DFT results

[SevenNet-l3i5 (machine-learned potential)] In2ScAlO6 [P4/mmm]: cell volume per atom = 11.9 Å^3/atom
[PBE] BiSc6AlN8 [Pmm2]: N(E) within ~0.4 eV of EF = 0.076 states/eV per atom
[PBE] alpha-quartz SiO2 [P3221]: energy per atom referenced to the Ima2 structure = 2.49 meV atom⁻¹
[HSE06] CuGaW2O8 [P2], shear strain of +0.75% between the [001] and [010] directions: calculated energy gap = 1.37 eV
[SevenNet-l3i5 (machine-learned potential)] Ba2SrTi3O9 [Cmmm], (001) biaxial strain, ε = -1%: cell volume per atom = 12.7 Å^3/atom
[LDA] Ba2CdTeS6 [I4/m]: N(E) within ~0.2 eV of EF = 0.206 states/eV per atom
[PBEsol] PbO [Fm-3m]: bulk modulus = 99 GPa [experimental value: PbO (phase not stated): bulk modulus = 23.1 GPa]
[r²SCAN] In [I-43d], -1% biaxial strain in the (001) plane (remark: doubtful: the k-mesh, or the interpolation on it, may be too coarse): N(E) within ~0.2 eV of EF = 0.470 states/eV per atom